compound; theory; remark; result
TiSi2 (111) [Fddd]/cubic CdTe (110) interface; r²SCAN+rVV10; this method failed a lab check: work of separation; interfacial work of separation 0.59 J m-2
NaCl-type NdN (100)/cubic SrS (100) interface; r²SCAN+rVV10; -; "interfacial work of separation 0.53 J m-2; shortest interfacial contact distance 3.01 Å; interface dipole Δ 0.29 eV"
TiN on O-terminated diamond(001); r²SCAN with HSE06 band edges; this method failed its lab check; "Φ_Bn 3.20 eV; Φ_Bp 2.09 eV"
1L α-In2Se3 (tetrahedral In down) supported on Bi (01-12); r²SCAN+rVV10; -; "unrelaxed work of separation W_sep 0.285 J m-2; interlayer spacing at the contact 3.486 Å; WF of the contact 4.128 eV; vacuum-level shift ΔE_vac upon sheet adsorption 1.464 eV"
orthorhombic NiSi (111)/orthorhombic Rb2PtS2 (011) interface; r²SCAN+rVV10; -; "shortest interfacial contact distance 2.23 Å; interface dipole Δ 2.90 eV"
P63/mmc Ta4AlC3(0001) on I4/mcm TlInSe2(100); r²SCAN+rVV10; this method failed a lab check: work of separation; interfacial work of separation 2.02 J m-2
Pt(111) on TiSi2(010) (C54 structure); r²SCAN+rVV10; -; metal–substrate distance 1.70 Å
P6/mmm VB2(10-11) on Pm-3m Ni3Si(110); r²SCAN+rVV10; -; "interfacial work of separation 4.00 J m-2; shortest interfacial contact distance 1.89 Å; work function difference (VB2 minus Ni3Si) 0.27 eV"
orthorhombic Ni2Si (001)/ε-GaSe (0001) interface; r²SCAN+rVV10 with HSE06 band edges; this method failed a lab check: a barrier's change between two metals on one substrate; "Φ_Bn 0.57 eV; Φ_Bp 1.21 eV"
orthorhombic Cr3C2 (101)/orthorhombic LaAsTe (101) interface; r²SCAN+rVV10; this method failed a lab check: work of separation; interfacial work of separation 2.05 J m-2
inverse perovskite Ti3InN (110)/cubic CdS (110) interface; r²SCAN+rVV10 with HSE06 band edges; this method failed a lab check: a barrier's change between two metals on one substrate; "Φ_Bn 0.04 eV; Φ_Bp 2.07 eV"
tetragonal PbTiO3 (100)/orthorhombic perovskite BaTiO3 (100) interface; r²SCAN+rVV10 with HSE06 band edges; -; "valence band offset of PbTiO3 with respect to BaTiO3 0.85 eV; conduction band offset of PbTiO3 with respect to BaTiO3 0.19 eV"
Cd(0001) on HfO2(110) (polar orthorhombic hafnia structure); r²SCAN+rVV10; -; metal–substrate distance 2.56 Å
cubic TmAu (110)/tetragonal TiAl3 (112) interface; r²SCAN+rVV10; -; "interfacial work of separation 2.51 J m-2; shortest interfacial contact distance 2.61 Å; work function difference (TmAu minus TiAl3) -0.73 eV"
orthorhombic Ru4Si3 (010)/high-temperature hexagonal BaAl2O4 (10-10) interface; r²SCAN+rVV10 with HSE06 band edges; this method failed a lab check: a barrier's change between two metals on one substrate; "Φ_Bn 2.61 eV; Φ_Bp 3.02 eV"
Sc5Sn3 on GaSb(110); r2SCAN; -; γ_int -0.32 J m-2
1L PtS2 supported on Cr (110); r²SCAN+rVV10 with HSE06 band edges; this method failed a lab check: a barrier's change between two contacts, against spectra; "Φ_Bn 1.381 eV; Φ_Bp 1.269 eV"
interface between LaSi and Si (100), with Au segregated at the interface; r²SCAN with HSE06 band edges; this method failed its lab check; "Φ_Bn 0.25 eV; Φ_Bp 0.87 eV"
largely disordered PtY/a-HfO2, with 7 interfacial O atoms per nm²; r2SCAN; a learned potential made the glass; Φ_m,vac (separated metal slab) 3.699 eV
Ca0.5Pb0.5Sn0.75Ti0.25O3/KNb0.25Ta0.75O3 heterojunction (substrate: KNb0.25Ta0.75O3(001)); a dielectric-dependent hybrid + SOC; this method failed a lab check: barrier for electrons; conduction band offset of KNb0.25Ta0.75O3 with respect to Ca0.5Pb0.5Sn0.75Ti0.25O3 -1.152 eV
1T-PtTe2 (0001)/tetragonal PdSe (100) interface; r²SCAN+rVV10 with HSE06 band edges; this method failed a lab check: a barrier's change between two metals on one substrate; "Φ_Bn 0.21 eV; Φ_Bp 0.70 eV"
amorphous SiO2/largely crystalline HfO2 with an oxide layer of Ga; r2SCAN; a learned potential made the glass; "gate threshold voltage shift 0.137 V; Δt (thickness added to the stack) 2.053 Å; per-cation energy referenced to the corresponding crystalline oxide 0.316 eV"
Ni (111) on Sr-terminated SrZrO3 (101); r²SCAN+rVV10; this method failed a lab check: a work of adhesion's change between two substrates; "interfacial work of separation 1.37 J m-2; work of adhesion W_ad (at most 2γ_metal) 1.37 J m-2; contact angle 116 °"
orthorhombic Mo2C (101)/monoclinic Y2SiO5 (10-1) interface; r²SCAN+rVV10; -; "shortest interfacial contact distance 2.03 Å; interface dipole Δ 0.62 eV"
KNb0.75Ta0.25O3/KNbO3 heterojunction (substrate: KNb0.75Ta0.25O3(001)); a dielectric-dependent hybrid + SOC; this method failed a lab check: barrier for electrons; conduction band offset of KNbO3 with respect to KNb0.75Ta0.25O3 -0.082 eV
a-Ti0.9Ga0.1O1.95–GaN interface; dielectric-dependent PBE0; a learned potential made the glass; computed dielectric film band gap (E_g) 4.771 eV
tetragonal TaRu (110)/monoclinic HgCdO2 (100) interface; r²SCAN+rVV10; -; "shortest interfacial contact distance 2.02 Å; interface dipole Δ -0.05 eV"
sulvanite-type Cu3TaTe4 (100)/NaCl-type KH (100) interface; r²SCAN+rVV10 with HSE06 band edges; -; "valence band offset of Cu3TaTe4 with respect to KH 0.48 eV; conduction band offset of Cu3TaTe4 with respect to KH -2.40 eV"
tetragonal GeO2 (110)/tetragonal CuAlSe2 (101) interface; r²SCAN+rVV10 with HSE06 band edges; -; "valence band offset of GeO2 with respect to CuAlSe2 -3.45 eV; conduction band offset of GeO2 with respect to CuAlSe2 -2.01 eV"
P4/mmm PdHg(111) on P4/nmm SnO(001); r²SCAN+rVV10 with HSE06 band edges; this method failed a lab check: a barrier's change between two metals on one substrate; "Φ_Bn -0.23 eV; Φ_Bp 0.47 eV"
α-Ti3SiC2 (0001)/rhombohedral Bi2Se3 (0001) interface; r²SCAN+rVV10; -; "shortest interfacial contact distance 2.51 Å; interface dipole Δ -0.30 eV"
β-Al0.25Ga1.75O3/β-Ga2O3 on β-In0.25Ga1.75O3(−201); a dielectric-dependent hybrid + SOC; this method failed a lab check: barrier for holes; valence band offset of β-Al0.25Ga1.75O3 with respect to β-Ga2O3 0.002 eV